When the reaction cyclo[CH(O)CHCHCHCH]* → cyclo[CCHCH(O)CHCH]* + H* on Ir(100) is calculated with rev-vdW-DF2, the C-H bond length in the transition state (breaking bond) is 1.60 Å, the imaginary frequency of the transition state (magnitude, rigid slab) is 911 1/cm, the net Bader charge of the adsorbate at the transition state is -0.71 e and the change in forward activation energy on including zero-point energy is -0.20 eV. We ran r2SCAN+rVV10 with PBEsol's Born charges and ε∞ on SrZrO₃ perovskite (1 In replacing Zr, 1 H interstitial, 8-f.u. cell) (lowest-energy config. found, stress = 0, SG P1, pseudocubic a ≤ b ≤ c, single domain, 0 K, const. strain) (remark: not checked against measurements; the cell is polar, so this may be a frozen ferroelectric's response) and found that its large-signal permittivity along c over ±1 MV/cm is 35.3, its induced polarization P_ind at E = 1 MV/cm (along c, stiffer polarity) is 3.04 μC cm⁻², its dielectric energy density at 1 MV/cm along the stiffer of the ±c directions is 1.51 J/cm³, its ΔPc at 1 MV/cm (E ∥ c, softer sense) is 3.04 μC cm⁻² and its stored energy density at 1 MV/cm along c (softer field polarity) is 1.52 J/cm³. We ran HSE06 on r2SCAN geometries on an O atom (bonded to 2 Ga and 1 Zn; 3.18 Å from the defect) at interstitial H (charge -1; as a hydroxyl; nearest metals Ga at 2.4 Å, Zn at 2.6 Å, Zn at 2.7 Å, Zn at 2.8 Å and Zn at 2.8 Å) in amorphous Ga-Zn-O with Ga:Zn = 1:5 (remark: such values missed their lab check; a learned potential made the glass; metals trap two of the electrons, and in HSE06 such forms are almost never as stable as charge +1; includes a lasting rearrangement of the glass) and found that its ¹⁷O NMR quadrupolar coupling parameter C_Q is 4.71 MHz. We ran HSE06 on a Sc-on-Mg substitution neighboring a Li-on-Mg substitution in MgO (Q = +1, S = 1/2, point group ~Cs) (remark: HSE06, which gave the structure, may spread the hole too far) and found that its net unpaired spin on all lithium atoms combined is 0.00 electrons, its net unpaired spin on all magnesium atoms combined is -0.03 electrons, its net unpaired spin on all oxygen atoms combined is 1.03 electrons and its net unpaired spin on all scandium atoms combined is 0.00 electrons. We ran r2SCAN + one-dimensional multiphonon theory with HSE06 coupling on an Os-on-Al substitution in AlN (overall spin moment 0 μB when the defect charge is +1, 1 μB when it is 0) (remark: from an extrapolated curve; other routes probably dominate; such values missed their lab check badly, and real capture can be far faster) and found that its direct multiphonon electron capture cross-section at room temperature, charge state +1 is 4.4e-19 cm². When Pt in Fm-3m (in tension along [100], other stresses relaxed) is calculated with r2SCAN (remark: a lower, probably false magnetic state was set aside), the lowest phonon frequency at 5% tensile strain (small-supercell wavevectors, translational modes excluded, negative if imaginary) is 1.72 THz. When the gas-phase protolysis Rh(MeCp)(chd) + CH3OH → Rh(CH3O)(chd) + MeCpH (MeCpH: 1-methylcyclopentadiene, chd: 1,3-cyclohexadiene) is calculated with r2SCAN-D4//ωB97X-D3(BJ) (remark: the same calculation in ωB97M-V missed its lab check on activation energies; the saddle lies below the separated products), the enthalpy of the singlet transition state relative to the separated reactants at 298 K is 102.9 kJ/mol. We ran r2SCAN+rVV10//rev-vdW-DF2 on CHOH* on dmpd-precovered Ru(101̄5) (1.2 dmpd/nm²) (1.69 nm² cell, dmpd: 2,4-dimethylpentadienyl) (remark: the same calculation in rev-vdW-DF2 missed its lab check on clean surfaces) and found that its reaction energy to form it from the gases CH₄, H₂O and H₂ is 0.84 eV. When a bilayer of α-In2Se3-type In2Te3 (fourfold side down) in AbBcA CbBaC stacking (site order: bottom to top, uppercase = anion) is calculated with optB86b-vdW (remark: not checked against measurements; rough, as the gap is nearly or fully closed; a layer's own planes slip at some shifts, so it may keep its form only by symmetry), the VB edge position relative to E_vac on the upper side is -5.597 eV and the conduction band minimum relative to the top vacuum level is -5.561 eV. We ran TASK on oxygen vacancy near the a-HfO₂/a-Al₂O₃ interface (at a depth of 0.9 Å in amorphous Al₂O₃ from interface 1) (remark: one site in one model; shallow levels aren't counted; a lower structure may be missing) and found that its stable charge state q at EF = EV (amorphous HfO₂) is 2 e and its thermodynamically stable charge state for EF at the a-HfO₂ CBM is 0.00 e. We ran binary-encounter-Bethe (BEB) theory on Hartree-Fock orbitals with an ωB97M-V threshold on gaseous LaH(OEt)2 (name: diethoxohydridolanthanum) (remark: not checked against measurements) and found that its total electron ionization cross section at 10 eV is 0.546 Å², its total electron ionization cross section at 12 eV is 1.42 Å², its total electron ionization cross section at 15 eV is 3.35 Å², its total electron ionization cross section at 20 eV is 7.45 Å², its total electron ionization cross section at 30 eV is 13.3 Å² and its total electron ionization cross section at 50 eV is 18.5 Å². We ran transition-state theory on r2SCAN+rVV10 on a single Ta adatom on Cu(100) under 3% of biaxial tension (remark: not checked against measurements; the adatom is metastable, as it's lower once it enters or rearranges the surface; functionals disagree on its spin) and found that its k_hop per path along the easiest direction (T = 25 °C) is 2.8 s⁻¹, its k_hop per path along the easiest direction (T = 100 °C) is 690 s⁻¹, its k_hop per path along the easiest direction (T = 250 °C) is 370000 s⁻¹ and its k_hop per path along the easiest direction (T = 400 °C) is 1.2e+07 s⁻¹. We ran r2SCAN+rVV10 on r2SCAN geometries on interstitial Zn in amorphous Zn₂SiO₄ (net charge +2, Fermi energy at midgap, cell average over ground-state sites) (remark: not checked against measurements; a learned potential made the glass) and found that its formation energy in the Zn-rich limit (bulk Zn reference) is -1.23 eV and its solution energy relative to a free Zn atom is -2.92 eV. We ran r2SCAN on Nb at the coincidence interface of Mo(110) with Ti(0001) (substituting on the most compressed Mo site, one solute atom per 1.05 nm², matched at 15:14 surface cells, rotated by 0.4°, Ti strained by 1.4% and -0.6%) (remark: not checked against measurements; an idealized interface, with no sites tried inside the Ti; the partner has distorted; may depend strongly on the coverage) and found that its segregation energy relative to a substitutional site in bulk Mo (negative = favorable segregation) is 0.10 eV. When the dissociation of adsorbed (CH₃)₃CNH₂ into adsorbed (CH₃)₃CNH and H on N(CH₃)₂-precovered Mo(110) (3.6 N(CH₃)₂ per nm²) (slab cell with a surface area of 1.12 nm²) is calculated with RPBE//rev-vdW-DF2 (remark: the layer rearranges into a higher form than its reference, and a lower one may exist; the reactant is unbound in this method, so this means little), the Ea from the adsorbed reactant is 1.13 eV. When a 6-atom Nb cluster on Si(111), with one CH3 on each top Si atom (lowest form found, unreacted with the surface) is calculated with PBEsol (remark: the same calculation in r2SCAN+rVV10 missed its lab check; an atom lies within the surface; may include a change of the surface itself; includes the cost of raising sunken adatoms to the surface; rests on an intact structure that is metastable against reacting with the surface), the energy gain per atom on clustering of isolated adatoms (positive if clustering is favorable) is 0.58 eV and the energy to remove one atom from the cluster as an isolated adatom is 1.77 eV. When the gas-phase ion-pair formation e⁻ + MnCp(CO)2(PH3) → MnCp(CO)(PH3)⁻ + CO⁺ + e⁻ is calculated with PBE0-D3(BJ)//ωB97X-D3(BJ) (remark: not checked against measurements; the double hybrid and the other functionals disagree), the thermochemical threshold at 0 K is 15.35 eV. We ran r2SCAN on HSE06 geometries on a Ga-on-Al substitution neighboring a Ga-on-Al substitution in alpha-Al₂O₃ (charge -1, spin 1/2, about C1 symmetry, nucleus: Al with 6 O at 1.80 to 1.99 Å, 3.72 Å from the atom with the most spin) (remark: this charge is never the stable one; the isotropic part lacks core polarization) and found that its ²⁷Al Fermi contact coupling A_iso is 14.7 MHz and its axial part b of the aluminum-27 hyperfine interaction (A∥ = A_iso + 2b) is 0.54 MHz. When an As-on-O substitution in m-HfO₂ (substitutional on Wyckoff letter e (multiplicity 4), CN(Hf) = 3, CN(O) = 1, overall mean neighbour distance 2.19 Å) is calculated with HSE06 (remark: an unsure finite-size correction; the host's gap may be too narrow; not checked against measurements), the charge-state transition level (+7/+5) referenced to the VBM is 1.12 eV and the charge-state transition level (+7/+5) under the CBM is 4.60 eV. We ran PBEsol ΔSCF on HSE06 geometries on an O atom (bonded to 1 Zn at 1.98 Å and 2 Hf at 1.98 to 2.08 Å; 2.8 Å from the defect's centre; 1.0 Å into the amorphous HfO2 from the interface) at an O vacancy with added 2 F (charge 0; 1.4 Å into the amorphous InGa3Zn2O8 from the interface) in a stack of amorphous InGa₃Zn₂O₈ capped with amorphous HfO₂ (remark: atoms' shifts narrowly missed their lab check; one small model of the interface; includes a wider rearrangement of the stack) and found that its oxygen 1s binding energy minus its average over the interior of the amorphous HfO₂ lacking the defect is -0.01 eV, its initial-state (IS) core-level shift ΔEIS of O 1s, with the mean binding energy inside the defect-free amorphous HfO₂ taken as zero is -0.03 eV and its final-state shift ΔEFS(O 1s) vs. the mean line inside a-HfO₂ without the defect is 0.02 eV. We ran HSE06 ΔSCF on a Ga atom (bonded to 4 N at 1.92 to 1.95 Å; 3.8 Å from the defect's centre; 6.2 Å into the GaN from the interface at the Ga face (0001) of GaN) at interstitial H (charge -1; 2.9 Å into the GaN from the interface at the Ga face (0001) of GaN) in a stack of pseudomorphic Al₀.₂₅Ga₀.₇₅N/GaN(0001) (remark: atoms' shifts narrowly missed their lab check; one small model of the interface; the alloy is an ordered stand-in) and found that its Ga 2p XPS chemical shift relative to the average binding energy inside defect-free GaN is -0.45 eV. When IrCl(CO)₃ + SiH₂Cl₂ → Ir(SiHCl₂)(CO)₃ + HCl (silylation, gas phase) is calculated with transition-state theory with Eckart tunneling on PBE0-D3(BJ)//ωB97X-D3(BJ) (remark: not checked against measurements), the log10 of the bimolecular rate constant in cm³/(molecule·s) at 100 °C (high-pressure limit) is -19.8, the log10 of the bimolecular rate constant in cm³/(molecule·s) at 200 °C (high-pressure limit) is -18.8, the log10 of the bimolecular rate constant in cm³/(molecule·s) at 300 °C (high-pressure limit) is -18.0 and the log10 of the bimolecular rate constant in cm³/(molecule·s) at 400 °C (high-pressure limit) is -17.5. We ran r2SCAN+rVV10 on the etch step (*O)3Si(NH2) + HCl(g) → (*O)2SiCl(NH2) + *OH (HCl breaking the Si-O back bond) on α-cristobalite SiO₂(101) with 4.9 × 10¹⁴ NH₂ cm⁻² (A_cell = 1.63 nm²) (remark: this method missed its lab check on barriers; a higher saddle may lie on the way; a proton is already shared or passed in the adsorbed state; the surface is metastable, as it has a lower form) and found that its Ea (from the adsorbed state) is 1.84 eV. When the dissociation of adsorbed Si₂Cl₆ into adsorbed SiCl₂SiCl₃ and Cl on I-covered, Si-terminated tetragonal MoSi₂(112) (4.8 I nm⁻²) (slab cell with a surface area of 1.24 nm²) is calculated with harmonic transition-state theory on r2SCAN+rVV10//rev-vdW-DF2 (remark: the same calculation in rev-vdW-DF2 missed its lab check on clean surfaces' barriers; the barrier may be too high, as the path starts above the reactants' lowest state; the surface itself rearranges; the layer rearranges into a higher form than its reference, and a lower one may exist; may be too fast, as any rise to the separated fragments isn't counted), the log10(k1/s⁻¹), forward step, T = 200 °C is -8.8, the log10(k1/s⁻¹), forward step, T = 300 °C is -5.2, the log10(k1/s⁻¹), forward step, T = 400 °C is -2.7 and the log10 of the reactive sticking probability at 300 °C, assuming no blocking by the layer is -18.7.